Calculated properties

| crystal | case | theory | remark | emission width at 0 K (hole capture at charge -1) [eV] |
|---|---|---|---|---|
| monoclinic hafnium dioxide | H interstitial neighboring a vacancy on the O sublattice, O site in a shell of 3 Hf, mean radius 2.08 Å, charge states 0 and -1 with net moments of 1 μB and 0 μB respectively, the -1 state being metastable | HSE06 | one charge is never the lowest (negative U); one vibration describes it poorly; the host also self-traps holes; such values missed their lab check | 0.46 |